DFT results

* CoSrSi (space group No. 129), (100) slab, thickness t = 9.7 Å: DFT-LDA work function 3.33 eV
* Bi₂Sb₂SeSTe₄, nanosheet: DFT-LDA (remark: doubtful: it includes the strain energy of another functional's geometry) formation energy -0.17 eV/atom
* LaNa₃Cl₆ (space group No. 148), (112̄0) slab, thickness t = 10.5 Å: optB86b-vdW (remark: doubtful: it includes the strain energy of another functional's geometry) surface energy 0.39 J/m2
* Cu2Sn3 (space group R-3c): HSE calculated band gap 0.00 eV
* Cr₄Mo₂V₃ (space group No. 164): MACE-MPA-0 (machine-learned potential) elastic constant C44 106.7 GPa, Poisson's ratio (Hill average) 0.374, longitudinal speed of sound in a polycrystal 6.837 km/s, transverse speed of sound in a polycrystal 3.067 km/s, elastic Debye temperature 436.4 K
* In₂AgAu₈ (space group No. 71), (001) slab, thickness t = 5.9 Å: PET-MAD-S 1.6 (machine-learned potential) surface energy 0.91 J/m2
* VLiRb₂Cl₆ (space group No. 166), Tl(Rb) center (site 1 of 2), sublattice concentration 1/8: r²SCAN lattice constant a 7.031 Å, lattice constant c 34.91 Å, mean distance from the doped site to its 12 nearest neighbours 3.533 Å, change in volume per atom -0.401 %
* BiTe₂Cl₄ (space group No. 2): r²SCAN+D3(BJ) formation energy -0.81 eV/atom
* AuV₈ (space group No. 139), (101) slab, thickness t = 11.6 Å: GGA-PBEsol work function 3.82 eV
* In₂Bi₂Sb₂Te₉ (space group No. 12), nanosheet, 1 ML: SOGGA electron affinity 4.66 eV
* Sr2Zn4AlGe3 (space group P-4m2), neutral Al-on-Zn antisite (site 1 of 3), 30-atom cell, from the pure elements: PET-OMAD-S (machine-learned potential) formation energy 0.05 eV
* Co₃Ti₂Y (space group No. 123), (110) slab, thickness t = 10.5 Å: GGA-PBEsol calculated band gap 0.00 eV
* MoNb₂TaS₈ (space group No. 187), Sb(Ta) center, sublattice concentration 1/4: rVV10 density of states within about 0.4 eV of the Fermi level 0.474 states/eV per atom, spin polarisation near the Fermi level -4.45 %, largest spin moment on one atom 0.207 μB
* ZrS2 (space group C2/m): HSE calculated widest gap near the Fermi level 1.798 eV, calculated gap between filled and empty levels 1.798 eV [lab value: ZrS2 (1T, P-3m1): band gap = 1.68 eV]
* SnPdRhHf (space group No. 216), (110) slab, thickness t = 6.9 Å: v2-sregTM density of states within about 0.2 eV of the Fermi level 0.601 states/eV per atom
* Ru₃TaTi₂ (space group No. 65): GGA-PBEsol density of states within about 0.2 eV of the Fermi level 0.640 states/eV per atom, shear modulus (Hill average) 105.7 GPa, Young's modulus (Hill average) 277.7 GPa, Poisson's ratio (Hill average) 0.313, longitudinal speed of sound in a polycrystal 5.944 km/s, transverse speed of sound in a polycrystal 3.100 km/s
* Ni₂LiIO₆ (space group No. 146), I(Li)⁰ center, 40-atom supercell: r²SCAN largest spin moment on one atom 1.633 μB
* PdMnO₄ (space group No. 14): HSE12s calculated widest gap near the Fermi level 1.725 eV, calculated gap between filled and empty levels 1.725 eV, largest spin moment on one atom 2.754 μB
* MgZn2-type Re₂Lu: r²SCAN density of states within about 0.4 eV of the Fermi level 0.650 states/eV per atom
* Sc₄GeC₂Bi (space group No. 187), Va(C)⁰ center, 32-atom supercell: r²SCAN density of states within about 0.4 eV of the Fermi level 0.390 states/eV per atom
* Ga₂IrHf₅ (space group No. 69), Va(Hf)⁰ center (6-fold site), 32-atom supercell: SOGGA density of states within about 0.4 eV of the Fermi level 0.931 states/eV per atom
* MgWO4 (space group C2/c), sheet, 1 layer: r²SCAN+D3(BJ) electron effective mass 3.11 m_e
* Cs₂TeO₂F₄ (space group No. 12), (010) slab, thickness t = 6.3 Å: r²SCAN electron affinity 1.90 eV
* orthorhombic SrSnO3 (space group Pnma), K substituting for Sr, 1 in 8: HSE substitution energy 5.88 eV
* Sn₂CuPd (space group No. 164): r²SCAN density of states within about 0.4 eV of the Fermi level 0.319 states/eV per atom
* Hg₂Cd₂SeTe₃ (space group No. 115), Ag(Hg) center, sublattice concentration 1/8: optB88-vdW (remark: doubtful: it includes the strain energy of another functional's geometry) substitution energy 0.34 eV
* Ir₃Ge (space group No. 140): r²SCAN+SOC density of states within about 0.2 eV of the Fermi level 0.560 states/eV per atom
* YCa₄Se₅ (space group No. 139), (110) slab, thickness t = 11.6 Å: rev-vdW-DF2 (remark: doubtful: it includes the strain energy of another functional's geometry) surface energy 0.58 J/m2
* Al₉Nb₂Ti (space group No. 69), Ge(Al) center (site 4 of 4), sublattice concentration 1/27: rMS-RPBEl density of states within about 0.4 eV of the Fermi level 0.254 states/eV per atom
* Sc₅SbTe₄ (space group No. 87): GGA-PBEsol (remark: without LO-TO splitting) highest zone-center phonon 225 cm-1
* VNbO₅ (space group No. 62), Cd(V) center, sublattice concentration 1/4: r²SCAN+D3(BJ)-ATM net spin moment of the cell 3 μB, largest spin moment on one atom 1.067 μB
* lithium oxide (space group No. 225), (311) slab, thickness t = 5.5 Å: GGA-PBEsol electron affinity 1.39 eV